| Crystal | Case | Functional | Remark | Result |
|---|---|---|---|---|
| the aqueous cleavage of the Ga-As bond of Ga(OH)2(H2O)-AsH2 (a cluster model of GaAs) by H3PO4 | 1 further explicit water, etchant at 1 mol/L, a path on which the metal first binds the new group | LC-ωPBE-D3(BJ)/SMD//B3LYP-D4 | this method missed its lab check; the change with temperature is unreliable; the metal has fewer neighbors than in many solids, so may react far more easily than its film; the metal may hold too few waters; ωB97M-V's barriers on metals are below measured ones | per-bond log10 TST rate (rate in s⁻¹) for 1 M etchant at T = 80 °C 5.7; per-bond log10 TST rate (rate in s⁻¹) for 1 M etchant at T = 160 °C 7.2 |
| gaseous NiCl2(CO) | - | r²SCAN-D4//PBE0-D3(BJ) | a ground state's spin is unsure | broken-symmetry singlet–triplet energy difference, E(BS singlet) − E(triplet) 12.9 kJ mol⁻¹ |